Y3RuIn3Si2 (P-62m) | r²SCAN | mean atoms-in-molecules (AIM) basin volume for Y: 16.4 Å^3 | mean atoms-in-molecules (AIM) basin volume for Ru: 23.7 Å^3 | mean atoms-in-molecules (AIM) basin volume for In: 22.2 Å^3 | mean atoms-in-molecules (AIM) basin volume for Si: 28.0 Å^3
tetragonal BiMgO2F (P4mm) | r²SCAN | magnitude of e²qQ/h at the Mg site: 4.59 MHz | highest pure quadrupole resonance frequency of magnesium: 1.38 MHz | electric field gradient Vzz at O: 5.98 ×10²¹ V/m² | oxygen electric field gradient (EFG) asymmetry parameter: 0.99 | magnitude of e²qQ/h at the O site: 3.70 MHz | highest pure quadrupole resonance frequency of oxygen: 0.981 MHz
cubic Ti2NiIr (Fm-3m) | r²SCAN | calculated band-gap energy (incl. SOC): 0.00 eV
monoclinic CsAg2LaBr6 (C2/m) | r2SCAN+rVV10 | avg. Bader charge (Cs): 0.88 e | avg. Bader charge (Ag): 0.45 e | avg. Bader charge (La): 2.00 e | avg. Bader charge (Br): -0.63 e
hexagonal Zr4AuGeC2 (P-6m2) | r²SCAN | absorption cross section per unit volume of a small sphere in water from 400 to 700 nm: 15 μm²/μm³ | absorption cross section per unit volume of a small sphere in water from 700 to 1350 nm: 7.0 μm²/μm³
monoclinic Ca8PtIn2 (C2/m) | r²SCAN | elastic constant C11: 43.1 GPa | elastic constant C12: 17.8 GPa | elastic constant C13: 21.1 GPa | elastic constant C22: 59.0 GPa | elastic constant C23: 19.4 GPa | elastic constant C33: 48.8 GPa
rhombohedral Li4Np3S8 (R-3m) | r²SCAN | me* in the ab plane: 4.2 m_0 | conduction-band effective mass along c: 26 m_0
monoclinic RbCuMnCl5 (C2/c) | r2SCAN+U+rVV10 shifted to the HSE06 gap | refractive index (589 nm, 50° from c): 0.94 | refractive index for 589 nm light polarised at an angle of 30° to the a-axis: 1.58 | real part of the refractive index for E ∥ b at 589 nm: 2.22